Crystal	Symmetry	Theory	Average partial charge on sodium by Bader partitioning [e]	Average partial charge on iron by Bader partitioning [e]	Average partial charge on bromine by Bader partitioning [e]
sodium iron bromide NaFeBr4	Pnma	r2SCAN+U+rVV10	0.89	1.41	-0.58